{"formula": "BaAuGe3", "sg": "No. 107", "xc": "HSE06", "mean density of states in a window of roughly ±0.2 eV centred on EF [states/eV per atom]": 0.188}
{"formula": "TaTiWMo", "sg": "No. 99", "xc": "LDA", "mean density of states in a window of roughly ±0.2 eV centred on EF [states/eV per atom]": 1.168, "⟨vF⟩ [10⁵ m/s]": 4.778}
{"formula": "Ba2CuNiGe6", "sg": "No. 38", "xc": "MACE-MPA-0 (machine-learned potential)", "V/N [A^3/atom]": 21.5}
{"formula": "Sc4AsS3", "sg": "No. 139", "xc": "SCAN+rVV10", "heat of formation [eV per atom]": -2.03}
{"formula": "Sc2N", "sg": "No. 166", "xc": "PBEsol", "heat of formation [eV per atom]": -1.37}
{"formula": "BaAgSi6", "sg": "P4/mmm", "xc": "PET-OMat-S (machine-learned potential)", "Voigt–Reuss–Hill shear modulus [GPa]": 22.04, "Young's modulus E in the Hill approximation [GPa]": 59.66, "C11 [GPa]": 104.3, "C12 [GPa]": 53.67, "C13 [GPa]": 41.71, "C33 [GPa]": 128.2}
{"formula": "Zr2TiCu", "sg": "P42/mmc", "xc": "PET-MAD-S 1.6 (machine-learned potential)", "incompressibility [GPa]": 105}
{"formula": "K3GeSe3", "sg": "No. 12", "case": "-1.2% (010) biaxial strain", "xc": "HSE06", "calculated Eg [eV]": 2.86}
{"formula": "BaSrTe2", "sg": "No. 166", "case": "uniaxial strain ε = -1.5% along [11-20]", "xc": "SG4", "calculated Eg [eV]": 1.38}
{"formula": "Ti3PdAg2", "sg": "No. 123", "xc": "PBEsol", "polycrystalline transverse sound velocity [km/s]": 2.496, "elastic Debye temperature θD [K]": 332.4}
{"formula": "HfZr2Ru3", "sg": "P4/mmm", "case": "-3% uniaxial strain along [001]", "xc": "PBEsol", "remark": "without LO-TO splitting", "highest-frequency Γ mode without LO–TO splitting [cm-1]": 273}
{"formula": "MoPd3Se8", "sg": "No. 148", "xc": "HSE06", "mean density of states in a window of roughly ±0.4 eV centred on EF [states/eV per atom]": 0.486, "PdSe2–MoSe2 mixing energy (Pbca endmembers as reference) [meV/atom]": 5.604}